ZrMnSi in Pnma, #62 by r²SCAN => equilibrium crystal shape (ECS) elongation 1.03, Wulff shape flatness 1, Wulff area fraction of the main facet family 33 %, weighted surface energy of the Wulff shape 2.03 J m-2, formation energy E_f of 5 nm NPs -0.509 eV atom⁻¹, sphericity Ψ of the equilibrium particle shape 0.95
Y6MnBi2 in P-62m by r²SCAN => equilibrium crystal shape (ECS) elongation 1.2, Wulff shape flatness 1, Wulff area fraction of the main facet family 40 %, weighted surface energy of the Wulff shape 0.97 J m-2, formation energy E_f of 5 nm NPs -0.356 eV atom⁻¹, sphericity Ψ of the equilibrium particle shape 0.95
TaPt₆Zn in P4/mmm, #123 by r²SCAN => equilibrium crystal shape (ECS) elongation 1, Wulff shape flatness 1.116, weighted surface energy of the Wulff shape 2.06 J m-2, formation energy E_f of 5 nm NPs -0.393 eV atom⁻¹, sphericity Ψ of the equilibrium particle shape 0.94
Fe₇Ni₅ in Cmmm, #65 by r²SCAN => equilibrium crystal shape (ECS) elongation 1.02, Wulff shape flatness 1.018, weighted surface energy of the Wulff shape 2.37 J m-2, formation energy E_f of 5 nm NPs 0.176 eV atom⁻¹, sphericity Ψ of the equilibrium particle shape 0.95
Sc₅Te₄ in I4/m, #87 by r²SCAN+rVV10 => equilibrium crystal shape (ECS) elongation 1.71, Wulff shape flatness 1, Wulff area fraction of the main facet family 58 %, weighted surface energy of the Wulff shape 0.62 J m-2, formation energy E_f of 5 nm NPs -1.014 eV atom⁻¹, sphericity Ψ of the equilibrium particle shape 0.87
Zr₂Ru in P4/mmm, #123 by r²SCAN => equilibrium crystal shape (ECS) elongation 1, Wulff shape flatness 1.13, Wulff area fraction of the main facet family 41 %, weighted surface energy of the Wulff shape 1.893 J m-2, formation energy E_f of 5 nm NPs -0.168 eV atom⁻¹, sphericity Ψ of the equilibrium particle shape 0.94
LaMgPdSi₂ in I4̄m2, #119 by r²SCAN+rVV10 => equilibrium crystal shape (ECS) elongation 1, Wulff shape flatness 1.019, Wulff area fraction of the main facet family 30 %, weighted surface energy of the Wulff shape 1.45 J m-2, formation energy E_f of 5 nm NPs -0.585 eV atom⁻¹, sphericity Ψ of the equilibrium particle shape 0.96
CaHf₂P₃ in P3̄m1, #164 by r²SCAN => equilibrium crystal shape (ECS) elongation 1.04, Wulff shape flatness 1, Wulff area fraction of the main facet family 100 %, weighted surface energy of the Wulff shape 0.79 J m-2, formation energy E_f of 5 nm NPs -1.305 eV atom⁻¹, sphericity Ψ of the equilibrium particle shape 0.81